DFT results

Within MACE-MPA-0 (machine-learned potential), cubic SnZrMg$_2$O$_6$ (space group Fm$\bar{3}$m) is found to have a ΔE$_f$ of -2.1 eV/atom.